At the HSE06 level, the (001) facet of FeAl5 intermetallic (Pmma) (20.8 Å film) shows a theoretical VBM–CBM gap of 0.00 eV.
At the PBEsol level, the (10-10) facet of TiPdIn intermetallic (P6_3/mmc) (12.0 Å film) shows a theoretical VBM–CBM gap of 0.00 eV.
At the r2SCAN+SOC level, the (100) surface of BaIrRhP2 (I-4m2) (3.9 Å film) shows a theoretical VBM–CBM gap of 0.00 eV.
According to r²SCAN, Rb2CuAuCl6 (I4/mmm) has a theoretical VBM–CBM gap of 0.31 eV.
According to LDA, a free-standing 2D crystal of NaH3O2 (Pbca) (2 layers) has a theoretical VBM–CBM gap of 4.19 eV.
At the HSE06@PBE level, pyrite-type ruthenium disulphide (Pa-3) shows a theoretical VBM–CBM gap of 1.45 eV. When it is measured, the band gap is 1.25 eV (pyrite, n-type).
At the r2SCAN+rVV10 level, Ba2CuAg3O4 (barium copper silver oxide) (C2/m) shows a theoretical VBM–CBM gap of 1.96 eV.
At the PBEsol level, the (11-20) facet of MgCd4Te5 (magnesium cadmium telluride) (R3m) (4.6 Å film) shows a theoretical VBM–CBM gap of 2.14 eV.
According to SG4, the (100) Y5SbBi4 surface (Immm) (8.8 Å film) has a theoretical VBM–CBM gap of 0.00 eV.
According to r2SCAN+D3(BJ), the (001) Ca2GeS4 surface (Fddd) (11.3 Å film) has a theoretical VBM–CBM gap of 2.57 eV.
According to HSE06, LaRhGa4Ge2 (lanthanum rhodium gallium germanide) (P4/mmm) has a theoretical VBM–CBM gap of 0.00 eV.
According to r²SCAN, the (001) surface of LaBiO4 (C2/c) (4.1 Å film) has a theoretical VBM–CBM gap of 1.61 eV.